{"compound": "Hg4BeTe5", "space_group": "I-4", "method": "r2SCAN+rVV10", "atomic volume [Å³ per atom]": 31.7}
{"compound": "La₁₁In₂₀SbO₄₈", "space_group": "No. 22", "method": "HSE06 hybrid DFT", "atomic volume [Å³ per atom]": 14.8}
{"compound": "Hf₄PdC₃", "space_group": "No. 166", "method": "HSE06 hybrid DFT", "atomic volume [Å³ per atom]": 14.2}
{"compound": "Zr₇N₈", "space_group": "No. 2", "method": "OFR2", "atomic volume [Å³ per atom]": 12.5}
{"compound": "Dy₂MgSe₄", "space_group": "No. 227", "method": "r2SCAN meta-GGA", "atomic volume [Å³ per atom]": 27.9}
{"compound": "ScAl₃", "space_group": "No. 194", "method": "r2SCAN meta-GGA", "atomic volume [Å³ per atom]": 17.2}
{"compound": "Ba2PtCu", "space_group": "R3m", "method": "rev-vdW-DF2", "atomic volume [Å³ per atom]": 35.5}
{"compound": "Sr8Hf7VN16", "space_group": "C2/m", "method": "r2SCANh", "atomic volume [Å³ per atom]": 14.0}
{"compound": "Sr₄GaSb", "space_group": "No. 62", "method": "r2SCAN+rVV10", "atomic volume [Å³ per atom]": 36.2}
{"compound": "Nb₄CuSi", "space_group": "No. 124", "method": "r2SCAN meta-GGA", "atomic volume [Å³ per atom]": 16.2}
{"compound": "PrMoN₂", "space_group": "No. 62", "method": "r2SCAN meta-GGA", "atomic volume [Å³ per atom]": 13.5}
{"compound": "Zr48CrSi15", "space_group": "P1", "method": "r2SCAN meta-GGA", "atomic volume [Å³ per atom]": 20.7}